When MgO₆SiY₂ (space group R3̄) is calculated with HSE06, the theoretical lowest direct band-gap energy E_dir is 6.978 eV.
When Al3BN4 (space group P-43m) is calculated with DD-RSH-CAM, the theoretical lowest direct band-gap energy E_dir is 5.569 eV.
When Al₃As₂P (space group Cmc2₁) is calculated with r2SCAN, the theoretical lowest direct band-gap energy E_dir is 2.492 eV.
When AuCuF₆ (space group R3̄) (+1.5% shear strain between [0001] and [11-20]) is calculated with HSE06 (remark: doubtful), the theoretical lowest direct band-gap energy E_dir is 0.773 eV.
When AlBiO₂S (space group P4mm) is calculated with r2SCAN, the theoretical lowest direct band-gap energy E_dir is 3.583 eV.
When GaLaSSe (space group Pm) is calculated with LC-ωPBE+SOC, the theoretical lowest direct band-gap energy E_dir is 5.887 eV.
We ran HISS on AgAuCuNbTe₄ (space group P222) and found that its theoretical lowest direct band-gap energy E_dir is 2.047 eV and its hole effective mass mh* harmonically averaged over directions is 0.438 m_0.
We ran DD-r2SCANH on NaClF (space group I4/mmm) and found that its theoretical lowest direct band-gap energy E_dir is 6.091 eV.
When GaLi₂O₄Sc (space group P2/m) is calculated with DD-PBE0, the theoretical lowest direct band-gap energy E_dir is 6.648 eV.
When KCdAs (space group P4/nmm) is calculated with MGGAC, the theoretical lowest direct band-gap energy E_dir is 1.326 eV.
We ran HSE06 on Bi2O2Se (space group I4/mmm) (+3.6% shear strain between [100] and [001]) and found that its theoretical lowest direct band-gap energy E_dir is 2.116 eV.
We ran PBEsol on Cd₂InNaSSe₃ (space group Cm) (on the lattice of NaCd2GaSe3S) and found that its theoretical lowest direct band-gap energy E_dir is 1.053 eV.
When CdMg₂S₂Se₄Zn₃ (space group P1) is calculated with r2SCAN, the theoretical lowest direct band-gap energy E_dir is 2.408 eV.
When Li₂S₂Sr (space group P3̄m1) is calculated with DD-r2SCANH, the theoretical lowest direct band-gap energy E_dir is 5.711 eV.
When F₆HgPd (space group R3̄) is calculated with evGW0@r2SCAN, the theoretical lowest direct band-gap energy E_dir is 4.548 eV.
We ran GW (G0W0 from r2SCAN) on CdS₃Te₂Zn₄ (space group R3m) (at 1 GPa) and found that its theoretical lowest direct band-gap energy E_dir is 1.508 eV.
When Ga₂S₂Te (space group Cc) is calculated with B1WC, the theoretical lowest direct band-gap energy E_dir is 2.677 eV.
When B₄N₃P (space group Cm) (-1.5% biaxial strain in the (001) plane, other dimensions held) is calculated with vdW-DF-C09, the theoretical lowest direct band-gap energy E_dir is 0.906 eV.
We ran LDA on Al₂CdSeTe₃ (space group P1) (+1.5% uniaxial strain along [010]) and found that its theoretical lowest direct band-gap energy E_dir is 1.488 eV.
When Ga7AlN8 (space group R3m) is calculated with HSE06, the theoretical lowest direct band-gap energy E_dir is 3.186 eV.
We ran GW (G0W0 from PBE) on B₃N₂P (space group I4̄m2) (+4.5% uniaxial strain along [100]) and found that its theoretical lowest direct band-gap energy E_dir is 2.273 eV.
When zinc-blende AlAs (space group F-43m) (-1% biaxial strain in the (111) plane) is calculated with r2SCAN+D4, the theoretical lowest direct band-gap energy E_dir is 2.782 eV. In experiments on unstrained AlAs (F-43m), the smallest direct gap is 3.13 eV (Γ point).
When Rb2InBiCl6 (space group R3) is calculated with DD-RSH-CAM, the theoretical lowest direct band-gap energy E_dir is 3.559 eV.
We ran rMGGAC on GeP₂Zn (space group P4̄m2) (+3% biaxial strain in the (001) plane, other dimensions held) and found that its theoretical lowest direct band-gap energy E_dir is 0.945 eV. As measured, unstrained GeP2Zn (chalcopyrite, I-42d) has a smallest direct gap of 2.34 eV (298 K, at Gamma).
We ran HSE06 on RbLuO2 (space group P63/mmc) and found that its theoretical lowest direct band-gap energy E_dir is 5.171 eV.
When AgCuCo2O4 (space group P-6m2) (on the lattice of AgCuFe2O4) is calculated with HSE06, the theoretical lowest direct band-gap energy E_dir is 2.971 eV.
When ordered In₀.₅Al₀.₅P (space group P3m1) (-0.75% uniaxial strain along [0001]) is calculated with M08-SO, the theoretical lowest direct band-gap energy E_dir is 4.301 eV. Experimentally, In0.5Al0.5P (alloy, F-43m) has a smallest direct gap of 2.61 eV (film, 6e+17 carriers per cm³, p-type cladding layer in laser structure, photoreflectance).
We ran HSE06 on ClCsO₆Ti (space group P312) and found that its theoretical lowest direct band-gap energy E_dir is 3.162 eV.
We ran HSE06 on Hg₄S₃Se₃Zn₂ (space group P3m1) (-1.5% biaxial strain in the (0001) plane) and found that its theoretical lowest direct band-gap energy E_dir is 0.394 eV, its strain-induced change in total energy is 3.593 meV/atom and its mean biaxial stress (tension positive) is -1.513 GPa.
When GeS₂Sr (space group R3̄m) is calculated with HSE06, the theoretical lowest direct band-gap energy E_dir is 2.349 eV.
When Br₆PRb (space group C2/m) (-1.5% biaxial strain in the (001) plane) is calculated with TPSSh, the theoretical lowest direct band-gap energy E_dir is 1.497 eV.
When Ca₃STe₂ (space group P3̄m1) is calculated with GW (G0W0 from LDA), the theoretical lowest direct band-gap energy E_dir is 3.376 eV.